Calculated properties

Task: estimate the GGA-PBEsol result for tetragonal SnTiSr2O6 (P4/mmm).
Answer: mean atomic volume 12.9 Å^3/atom

Q: What does GGA-PBE give for trigonal ZnHgCdS3 (P3m1)?
A: The lowest Γ-point phonon frequency excluding acoustic modes (imaginary reported as negative) is 29.95 cm⁻¹.

Task: estimate the GGA-PBEsol result for SrMgHfZrO6 (Pmm2).
Answer: mean atomic volume 14.0 Å^3/atom

Task: estimate the GGA-PBE result for orthorhombic Ni2Pd3Co (Amm2) (+3% biaxial strain in the (001) plane).
Answer: net spin moment 0.73 μ_B/atom